Calculations on Cd₂RbCsBr₆ (Fm3̄m) with DFT (PBE) (remark: doubtful: it includes the strain energy of another functional's geometry) yield an enthalpy of mixing ΔH_mix from the Pm3̄m end members CsCdBr₃ and RbCdBr₃ of 0.397 meV atom⁻¹.